DFT results

* bare Ni(111), ordered monolayer of the alkyne C12H5F17 (R-C≡CH → RCC* + ½ H2, R = 1H,1H,2H,2H-perfluorodecyl), 3.21 molecules per nm², 1 per cell: BEEF-vdW on rev-vdW-DF2 geometries (remark: not checked against measurements) ΔE_rxn per molecule (vs uncoated surface + gas, negative if favourable) -1.99 eV, Φ_bare 5.28 eV
* clean AlN(101̄0) surface, ordered monolayer of the thiol C11H25NS (R-SH → RS* + H*, R = 11-aminoundecyl, H* on a surface anion), 3.24 molecules per nm², 1 per cell: rev-vdW-DF2 (remark: not checked against measurements) ΔE_rxn per molecule (vs uncoated surface + gas, negative if favourable) -3.93 eV, area-normalised energy of reaction between the uncoated substrate and the vapour (negative when exothermic) -12.7 eV/nm²
* clean Al(111), ordered monolayer of the phosphonic acid C2H7O3P (R-PO(OH)2 → RPO3H* + ½ H2, R = ethyl), 3.63 molecules per nm², 1 per cell: optB88-vdW on rev-vdW-DF2 geometries (remark: not checked against measurements; a thicker slab binds a little more weakly) ΔE_rxn per molecule (vs uncoated surface + gas, negative if favourable) -2.88 eV
* bare TiC(100), ordered monolayer of the amine C4H11N (R-NH2 → RNH2*, R = butyl), 5.36 molecules per nm², 1 per cell: rev-vdW-DF2 (remark: not checked against measurements) ΔE_rxn per molecule (vs uncoated surface + gas, negative if favourable) -1.05 eV, area-normalised energy of reaction between the uncoated substrate and the vapour (negative when exothermic) -5.6 eV/nm², Φ_bare 4.69 eV
* bare WC(0001), ending in W, ordered monolayer of the phosphonic acid C4H11O3P (R-PO(OH)2 → RPO3H* + ½ H2, R = butyl), 3.42 molecules per nm², 1 per cell: optB88-vdW on rev-vdW-DF2 geometries (remark: not checked against measurements) ΔE_rxn per molecule (vs uncoated surface + gas, negative if favourable) -3.06 eV
* bare Ir(111), ordered monolayer of the amine C12H27N (R-NH2 → RNH2*, R = dodecyl), 5.24 molecules per nm², 1 per cell: BEEF-vdW on rev-vdW-DF2 geometries (remark: not checked against measurements; a thicker slab probably binds a little more strongly) ΔE_rxn per molecule (vs uncoated surface + gas, negative if favourable) -1.43 eV
* clean Au(111), ordered monolayer of the phosphonic acid C7H9O3P (R-PO(OH)2 → RPO3H* + ½ H2, R = benzyl), 3.92 molecules per nm², 2 per cell: r2SCAN+rVV10 on rev-vdW-DF2 geometries (remark: not checked against measurements; without the herringbone reconstruction) ΔE_rxn per molecule (vs uncoated surface + gas, negative if favourable) -0.91 eV, Φ_bare 5.30 eV
* (0001) face of 4H-SiC fully covered with OH, one on each surface Si atom, ordered monolayer of the silanetriol C11H26O3Si (O-H* + R-Si(OH)3 → O-Si(OH)2R* + H2O, R = undecyl), 4.07 molecules per nm², 1 per cell: r2SCAN+rVV10 on rev-vdW-DF2 geometries (remark: not checked against measurements; on the hexagonally stacked one of this polytype's two terraces; the silanes aren't cross-linked) ΔE_rxn per molecule (vs uncoated surface + gas, negative if favourable) -1.33 eV